Calculated properties

Compound  System  Functional  Remark  Result
gaseous SiH3OCH(CH2N(CH3)2)(CH3)  partial pressure 10 Pa in 100 Pa of N<sub>2</sub>  unimolecular rate theory on r2SCAN-D4//PBE0-D3(BJ)  the same calculation in ωB97M-V missed its lab check on main-group rates; faster routes may be missing  log10 of an upper bound on the summed rates of all one-step unimolecular decomposition channels in s⁻¹ at 100 °C -19.6; log10 of an upper bound on the summed rates of all one-step unimolecular decomposition channels in s⁻¹ at 200 °C -11.0; log10 of an upper bound on the summed rates of all one-step unimolecular decomposition channels in s⁻¹ at 300 °C -5.3; log10 of an upper bound on the summed rates of all one-step unimolecular decomposition channels in s⁻¹ at 400 °C -1.2; temperature where the upper bound to the summed rate of one-step unimolecular decomposition pathways equals 0.01 s⁻¹ 380 °C
gas-phase reaction Ti(CH3)2Cp2 → Ti(CH3)2Cp + Cp  -  rev-vdW-DF2//PBE0-D3(BJ)  not checked against measurements  molar enthalpy of reaction at 298 K 339.4 kJ/mol